Computed values

Calculations on the reaction Si(SiH3)4(g) → Si(SiH3)3* + SiH3* (dissociative adsorption) at two neighbouring rebonded atoms at a step's foot (bare Si and bare Si) on H-covered Si(001)-(2×1) with rebonded SB step edges, apart from the reacting sites (A = 4.73 nm² per surface cell) with RPBE//r2SCAN+rVV10 (remark: r2SCAN+rVV10 missed its lab check on barriers; a barrierless path may exist) yield a forward reaction barrier from the adsorbed state of 0.66 eV, a relative energy of the transition state (zero = separated reactants) of 1.08 eV, a backward reaction barrier of 2.57 eV and an overall energy barrier (largest rise from any state to a later one) of 1.08 eV.
Calculations on the reaction AlH3(NMe3) → AlH3* + NMe3 (AlH3(NMe3) = trihydrido(trimethylamine)aluminium) on methyl-functionalized amorphous SiO2 (model of SiOCH) with 2.8 Si-CH3/nm² and 1.4 OH/nm² (A = 1.45 nm² per cell) with r2SCAN+rVV10 (remark: this method missed its lab check on barriers; one patch of a glass that a learned potential made; the saddle may be that of another motion; the slab may have a lower form) yield a transition-state energy relative to the adsorbed state of 0.87 eV and a ΔETS (vs. separated reactants) of 0.08 eV.